r2SCAN run on Rh5Pd in P4/mmm, (101) surface, 10.4 Å film finished: mean distance to the nearest neighbour = 2.610 Å, distance between the film's outermost nuclei = 9.323 Å, shortest distance between two atoms = 2.556 Å
r2SCAN run on Ti2NbSb in P4/mmm, (110) surface, 4.9 Å film finished: mean distance to the nearest neighbour = 2.692 Å, distance between the film's outermost nuclei = 3.365 Å, shortest distance between two atoms = 2.598 Å